Calculated properties

formula & symmetry & system & method & result \\
\hline
NaBaTaReO6 & F-43m & - & HSE06 & volume 13 Å³/atom \\
triclinic strontium niobium oxide (SrNbO2) & P-1 & - & r²SCAN & magnetic moment 0.0 μB/atom \\
monoclinic nickel iron aluminum sulfide (NiFeAl2S5) & Cm & - & r2SCAN+rVV10 & formation energy -0.9 eV/atom \\
monoclinic copper arsenide (CuAs2) & P21/c & (1 0 0)-oriented surface & r²SCAN & surface energy 0.4 J/m2 \\
YAl2Si2 & P-3m1 & - & r²SCAN & density 3.30 g/cm³; energy above competing phases -12 meV/atom; cohesive energy 4.54 eV/atom; states at Fermi level 0.31 per eV per atom \\
orthorhombic HO2Ti & Pnma & - & r2SCAN+U & volume 9 Å³/atom \\
monoclinic intermetallic Ni3Sn4(1 1 2) slab & C2/m & ISPIN = 1 & r²SCAN & surface energy 1.1 J/m2 \\
tetragonal sodium lithium vanadium oxide (Na2LiVO4) & I-4 & - & r²SCAN & formation energy -2.4 eV/atom \\